First-principles data

reaction SiH4* + F* → SiH3* + HF* on Mo(110) precovered with 7.1 F per nm², lateral cell area: 1.12 nm²
functional: RPBE//rev-vdW-DF2
remark: the layer rearranges into a higher form than its reference, and a lower one may exist; an adsorbed state may be short-lived; only an estimate, as no saddle converged
reverse activation barrier from the separately adsorbed products: 0.61 eV

the reaction HI* → H* + I* on Ru(0001) precovered with 5.9 I per nm², 1.02 nm² cell
functional: RPBE//rev-vdW-DF2
remark: the saddle is mainly another motion than the bond's breaking
reverse activation barrier from the separately adsorbed products: 1.25 eV

the reaction BH* → B* + H* on Rh(111) precovered with 13.9 F per nm², 1.01 nm² cell
functional: rev-vdW-DF2
remark: this method missed its lab check on clean surfaces' barriers; an adsorbed atom has sunk below the surface; only an estimate, as no saddle converged
reverse activation barrier from the separately adsorbed products: 0.52 eV